Computed values

r2SCAN+SOC gives a Ti-on-Zr substitution (TiZr) (next to 2 C and 4 N) in Hf₃Zr₃CN₃ [P1] (substituted fraction x = 1/9) (remark: doubtful: it includes the strain energy of another functional's geometry) a substitution energy E_sub of 0.5 eV.
DFT (LDA) gives Pt substituting for Pd (site 2 of 3) in Ba2Pd4SbBi3 [C222] (1 in 12) (remark: doubtful: it includes the strain energy of another functional's geometry) a substitution energy E_sub of 0.2 eV.
hybrid DFT (HSE06) gives a Nb-on-Ta substitution (NbTa) in Ta₂RuCo₅ [Cmmm] (substituted fraction x = 1/8) a substitution energy E_sub of 0.3 eV.
PET-OMAD-S+D3(BJ) (machine-learned potential) gives a Ga-on-Zn substitution (GaZn) in Cu₂ZnSiSTe₃ [Cm] (substituted fraction x = 1/4) a substitution energy E_sub of 0.6 eV.
SOGGA gives a S-on-O substitution (SO) (site 3 of 4) in Ba₂WO₅ [Pnma] (substituted fraction x = 1/20) (remark: doubtful: it includes the strain energy of another functional's geometry) a substitution energy E_sub of 3.1 eV.
rVV10 gives a Sb-on-Te substitution (SbTe) (site 1 of 3) in In₄SSe₂Te₃ [Cm] (substituted fraction x = 1/9) a substitution energy E_sub of 0.8 eV.
DFT (PBEsol) gives a W-on-Na substitution (WNa) (site 1 of 2) in C14 Laves phase Na₂Ba [P6₃/mmc] (substituted fraction x = 1/24) a substitution energy E_sub of 5.5 eV.
DFT (r2SCAN) gives Al substituting for Si (site 3 of 4) in SnSi7Ge8 [P-4m2] (1 in 14) a substitution energy E_sub of 0.2 eV.
hybrid DFT (HSE06) gives a Mo-on-Nb substitution (Mo_Nb) in NbV₂ [Fd3̄m] (substituted fraction x = 1/8) (remark: doubtful: it includes the strain energy of another functional's geometry) a substitution energy E_sub of -0.1 eV.
r2SCAN+rVV10 predicts that a Li-on-Mn substitution (LiMn) in Mn₂Co₅Ni [I4/mmm] (substituted fraction x = 1/8) has a substitution energy E_sub of 1.0 eV.
hybrid DFT (HSE06) gives a Hg-on-Al substitution (HgAl) (site 2 of 3) in ScIn₂Al₃N₆ [Cm] (substituted fraction x = 1/9) (remark: doubtful: it includes the strain energy of another functional's geometry) a substitution energy E_sub of 7.2 eV.
DFT (LDA) gives a Cd-on-Au substitution (CdAu) in Mg₂AuAg [Fm3̄m] (substituted fraction x = 1/16) (remark: doubtful: it includes the strain energy of another functional's geometry) a substitution energy E_sub of 1.2 eV.
MACE-MPA-0 (machine-learned potential) predicts that a Zr-on-vanadium substitution (Zr_V) in VCuAl [P4/nmm] (substituted fraction x = 1/8) has a substitution energy E_sub of 0.9 eV.
PET-OMat-S (machine-learned potential) gives Zn substituting for Al (site 2 of 2) in In3Al2As2Sb3 [Cm] (1 in 6) a substitution energy E_sub of 0.3 eV.
PET-OMAD-S (machine-learned potential) gives Sc substituting for Hf in Hf2Ga2Al [P4/mbm] (1 in 16) a substitution energy E_sub of -0.4 eV.
DFT (r2SCAN) gives a Ni-on-Ir substitution (NiIr) in TiIrCo₆ [P4/mmm] (substituted fraction x = 1/4) (remark: doubtful) a substitution energy E_sub of -0.1 eV.
r2SCAN+SOC gives an Ag-on-In substitution (AgIn) in D022 Pd₃In (substituted fraction x = 1/8) (remark: doubtful: it includes the strain energy of another functional's geometry) a substitution energy E_sub of 1.8 eV.
DFT (r2SCAN) gives Ga substituting for Si (8-fold site) in LaRh6Si4 [P-6m2] (1 in 12) a substitution energy E_sub of 0.7 eV.
DFT (PBEsol) predicts that Li substituting for Ga (site 1 of 2) in hexagonal Ga2S3 [P61] (1 in 12) has a substitution energy E_sub of 0.2 eV.
PET-OMat-S (machine-learned potential) predicts that Sb substituting for Ge in Sn4GeSe5 [I4] (1 in 4) has a substitution energy E_sub of 0.3 eV.
r2SCAN+SOC predicts that a Ta-on-Ir substitution (TaIr) in L10 NbIr (substituted fraction x = 1/16) (remark: doubtful: it includes the strain energy of another functional's geometry) has a substitution energy E_sub of 1.3 eV.
r2SCAN+rVV10 predicts that a Cu-on-vanadium substitution (Cu_V) in trirutile Ta₂VO₆ (substituted fraction x = 1/4) (remark: not the ground state) has a substitution energy E_sub of 3.1 eV.
DFT (PBEsol) predicts that Al substituting for Sn (site 2 of 4) in Au6CuInSn8 [P-3m1] (1 in 24) has a substitution energy E_sub of -0.1 eV.
DFT (r2SCAN) predicts that an Y-on-La substitution (YLa) (site 1 of 4) in H-type La₂Si₂O₇ [P1̄] (substituted fraction x = 1/8) has a substitution energy E_sub of 0.4 eV.
r2SCAN+D3(BJ) gives a Zn-on-Cu substitution (ZnCu) in TiCu₂Ga [Fm3̄m] (substituted fraction x = 1/16) a substitution energy E_sub of 0.5 eV.
optB88-vdW predicts that a Si-on-Sb substitution (SiSb) (site 2 of 3) in SbS [P3̄m1] (substituted fraction x = 1/24) (remark: doubtful: it includes the strain energy of another functional's geometry) has a substitution energy E_sub of 0.6 eV.
PET-MAD-S 1.6 (machine-learned potential) gives a Ta-on-Sc substitution (TaSc) (4-fold site) in Sc₅Co₂Te [Fmmm] (substituted fraction x = 1/20) a substitution energy E_sub of 0.1 eV.
DFT (PBEsol) predicts that an Al-on-Ga substitution (AlGa) (8-fold site) in MgNi₄Ga₃ [R3̄m] (substituted fraction x = 1/12) has a substitution energy E_sub of -0.5 eV.
SOGGA11 predicts that Al substituting for Ge (next to 4 Co) in Sr2RuCo3Ge4 [C222] (1 in 12) (remark: doubtful: it includes the strain energy of another functional's geometry) has a substitution energy E_sub of 0.6 eV.
DFT (r2SCAN) predicts that a Sc-on-Hf substitution (ScHf) in Hf₂TaRu [P4/mmm] (substituted fraction x = 1/16) has a substitution energy E_sub of 0.3 eV.
DFT (PBEsol) predicts that a Li-on-vanadium substitution (Li_V) in scheelite-type YVO₄ (substituted fraction x = 1/8) has a substitution energy E_sub of 10.8 eV.
r2SCAN+SOC predicts that a Ti-on-Hf substitution (TiHf) in HfCuSn [P6₃mc] (substituted fraction x = 1/12) (remark: doubtful: it includes the strain energy of another functional's geometry) has a substitution energy E_sub of 0.2 eV.